DFT results

We ran PET-OMat-S (machine-learned potential) on CoNi2Mn (P3m1) and found that its shear modulus (Hill average) is 88.88 GPa, its Young's modulus (Hill average) is 221.6 GPa, its elastic constant C11 is 296.9 GPa, its elastic constant C12 is 114.1 GPa, its elastic constant C13 is 52.42 GPa and its elastic constant C33 is 287.1 GPa.